Q: What does PBEsol give for a nitrogen-for-oxygen substitution (NO) (next to 2 P) in cubic zirconium pyrophosphate in Pa-3, no. 205 (substituted fraction x = 1/28) (remark: doubtful: it includes the strain energy of another functional's geometry)?
A: The energy of substitution is 4.55 eV.

Q: What does MACE-MPA-0 (machine-learned potential) give for Pb substituting for Ta (site 1 of 2) in TaNbC2 in P-6m2 (1 in 9)?
A: The energy of substitution is 4.97 eV.

Q: What does PBEsol give for a germanium-for-antimony substitution (GeSb) in hexagonal Sc6FeSb2 in P-62m, no. 189 (substituted fraction x = 1/6)?
A: The energy of substitution is 0.35 eV.

Task: estimate the MACE-MPA-0 (machine-learned potential) result for P substituting for Te (10-fold site) in K5Te3 in P-1 (1 in 12).
Answer: energy of substitution 2.85 eV

Task: estimate the r2SCAN+rVV10 result for a boron-for-carbon substitution (BC) (next to 4 Si) in tetragonal HfSi4C5 in I-4, no. 82 (substituted fraction x = 1/20) (remark: doubtful: it includes the strain energy of another functional's geometry).
Answer: energy of substitution 2.05 eV

Task: estimate the PBEsol result for a cobalt-for-ruthenium substitution (CoRu) in anduoite (ruthenium diarsenide) (substituted fraction x = 1/8).
Answer: energy of substitution 0.42 eV

Task: estimate the MACE-MPA-0 (machine-learned potential) result for a silicon-for-phosphorus substitution (SiP) (next to 2 Al and 2 In) in orthorhombic InGaAlP3 in Imm2, no. 44 (substituted fraction x = 1/15).
Answer: energy of substitution 1.50 eV

Q: What does MACE-MPA-0+D3(BJ) (machine-learned potential) give for a germanium-for-arsenic substitution (GeAs) in tetragonal InGa2P2As in I-4m2, no. 119 (substituted fraction x = 1/5)?
A: The energy of substitution is 0.87 eV.

Task: estimate the SevenNet-0 (machine-learned potential) result for a chlorine-for-fluorine substitution (ClF) in cubic Ca3PbF8 in Pm-3m, no. 221 (substituted fraction x = 1/16).
Answer: energy of substitution 2.81 eV

Task: estimate the MACE-MPA-0 (machine-learned potential) result for a sulfur-for-chlorine substitution (SCl) in sodium chloride (substituted fraction x = 1/16).
Answer: energy of substitution 3.20 eV

Q: What does PBE give for a sulfur-for-phosphorus substitution (SP) in Na3As-type lithium phosphide (substituted fraction x = 1/6) (remark: doubtful)?
A: The energy of substitution is -0.41 eV.

Task: estimate the r2SCAN+D3(BJ) result for a mercury-for-gallium substitution (HgGa) (site 1 of 4) in rhombohedral InGa2AlAs4 in R3m, no. 160 (substituted fraction x = 1/12) (remark: doubtful: it includes the strain energy of another functional's geometry).
Answer: energy of substitution 1.68 eV

Q: What does LDA give for a phosphorus-for-sulfur substitution (PS) in pyrite-type nickel disulfide in Pa-3, no. 205 (substituted fraction x = 1/16) (remark: doubtful: it includes the strain energy of another functional's geometry)?
A: The energy of substitution is -0.02 eV.

Task: estimate the r2SCAN result for a molybdenum-for-niobium substitution (MoNb) in monoclinic TaNbAsP in Pc, no. 7 (substituted fraction x = 1/8).
Answer: energy of substitution 1.09 eV

Q: What does MACE-MPA-0 (machine-learned potential) give for a zinc-for-indium substitution (ZnIn) (next to 3 As and 1 Sb) in monoclinic In2Ga2As3Sb in Pm, no. 6 (substituted fraction x = 1/8)?
A: The energy of substitution is 0.04 eV.

Q: What does MACE-MPA-0 (machine-learned potential) give for a bismuth-for-germanium substitution (BiGe) (4-fold site) in rhombohedral ordered Ge2.5Si0.5N4 in R-3m, no. 166 (substituted fraction x = 1/10)?
A: The energy of substitution is 3.09 eV.